alpha-Al2O3 [R-3c], complex formed by hydrogen at an interstitial site and nitrogen incorporated on the oxygen sublattice, charge -1, spin 1/2, about C1 symmetry, nucleus: O with 4 Al at 1.87 to 1.98 Å and 1 H at 2.04 Å, 2.04 Å from the atom with the most spin, mean of 2 alike | r2SCAN on HSE06 geometries (remark: this charge is never the stable one) | C_Q(¹⁷O): 2.22 MHz | net unpaired spin inside the atomic Voronoi polyhedron: 0.051 electrons
α-quartz SiO2, complex formed by hydrogen at an interstitial site and fluorine incorporated on the oxygen sublattice, charge -1, spin 1/2, about C1 symmetry, nucleus: O with 2 Si at 1.60 to 1.66 Å, 1.66 Å from the atom with the most spin | r2SCAN on HSE06 geometries (remark: this charge is never the stable one) | C_Q(¹⁷O): -4.52 MHz | net unpaired spin inside the atomic Voronoi polyhedron: 0.088 electrons
monoclinic HfO2, sulfur incorporated on the oxygen sublattice, charge +3, spin 1/2, on the O site with 3 Hf at a mean 2.08 Å, about C1 symmetry, nucleus: O with 4 Hf at 2.10 to 2.26 Å, 2.89 Å from the atom with the most spin | r2SCAN on HSE06 geometries (remark: this charge is never the stable one) | C_Q(¹⁷O): -0.92 MHz | net unpaired spin inside the atomic Voronoi polyhedron: 0.017 electrons